amorphous InGaZnO₄ generated with a cooling rate of 270 K/ps, Ga atom (bonded to 4 O; 3.54 Å from the defect) at an O vacancy holding one H (charge +1; as H on metal; the missing O was bonded to 2 In, 1 Ga and 1 Zn; nearest metals In at 2.0 Å, Zn at 2.2 Å, In at 2.8 Å, Ga at 3.3 Å and Ga at 3.5 Å) by HSE06 on r²SCAN geometries (remark: such values missed their lab check; a learned potential made the glass; includes a lasting rearrangement of the glass) → quadrupole coupling C_Q of ⁷¹Ga 18.9 MHz